First-principles data

We ran optB86b-vdW on orthorhombic Cs3Au in No. 63 and found that its depth of a free layer's highest filled level below the vacuum's is 2.48 eV, its step in the vacuum level across a free layer is 0.00 eV, its calculated excess of a free layer's band gap over the crystal's is 0.00 eV, its net moment of a free layer is 0 μB per nm² and its exfoliation energy is 18.5 meV/Å².